Within r2SCAN, Al4SbN3 (Cm) (on the lattice of Al4AsN3) is found to have a calculated energy band gap of 0.00 eV.
Ag1 Al3 (P4/mmm) (-2% equibiaxial strain in (001)) was studied in PBE, where its (001) out-of-plane strain equals 1.149 %.
Within PBE, Al3 Ga2 N6 Y1 (Cm) is found to have a volume of 12.2 Å³ per atom.
Within PBE, Hf2 S3 Se1 (P3m1) (remark: doubtful: it includes the strain energy of another functional's geometry) is found to have a ΔH_f of -1.58 eV per atom.